| crystal | case | theory | remark | stable defect charge at E_F − E_V = 0, with E_V that of a-La2O3 [e] | q at E_F = E_CBM of amorphous La2O3 [e] |
|---|---|---|---|---|---|
| defect complex of an oxygen vacancy and an added hydrogen atom near the a-La2O3/a-SiO2 heterointerface | in the amorphous La2O3, 0.5 Å away from interface 1 | HSE06 | one site in one model; shallow levels aren't counted; the passivant doesn't stay bonded at the defect; a nearby site is lower; a lower state of another sort isn't counted; includes a wider rearrangement of the stack | 3 | -1 |
| O vacancy in the vicinity of the a-HfO2/a-La2O3 interface | distance to interface 2 = 5.2 Å, in a-HfO2, Hf coordination number 3 | HISS | one site in one model; shallow levels aren't counted; includes a wider rearrangement of the stack; a lower structure may be missing | 2 | -2 |